OSe3Zn4 [P-43m] | PET-MAD-S 1.6 (machine-learned potential) | average volume per atom 19 Å³ per atom
ZrSnS4 [I-4m2] | GGA-PBEsol | average volume per atom 26 Å³ per atom